According to rev-vdW-DF2, the band of the antisymmetric Si-H stretch of SiH3 bonded to O (one mode per cell) at the reacting site after the step Hf-O-H* + SiH3(NiPr2) → Hf-O-SiH3* + HNiPr2 (earlier: HfCl4 binds at O-H and loses Cl as HCl, then H2O replaces the grafted group's Cl with OH, releasing HCl (three times)) on low-cristobalite SiO2(101) (single-silanol coverage: 4.9 nm⁻²) (1.6 nm² supercell) (remark: the product may have lower forms) has a mean length of the stretching bonds of 1.493 Å.

According to r2SCAN+rVV10, the band of the Si-H stretch of SiH bonded to three Si (3 modes per cell) at the reacting site before the step N-H* + HfCl4 → N-HfCl3* + HCl on dimerized Si(100)-(2×1) slab with one Si–NH2 and one Si–H bond per dimer (all Si–NH2 on the same side of the row) (1.2 nm² supercell) has a mean length of the stretching bonds of 1.498 Å and a Cartesian force constant between the bond's two atoms (along the bond) of 15.5 eV/Å².

At the r2SCAN+rVV10 level, the band of the C-H stretch of CH3 bonded to N (the 2nd highest in wavenumber of 3 such; 3 modes per cell) at the reacting site after the step N-H* + SiMe2(NMe2)2 → N-SiMe(NMe2)2* + CH4 on β-Si3N4(0001) surface terminated with 6.0 NH2 and 6.0 NH per nm² (1.5 nm² supercell) (remark: the product may have lower forms) shows a mean length of the stretching bonds of 1.100 Å and a Cartesian force constant between the bond's two atoms (along the bond) of 27.6 eV/Å².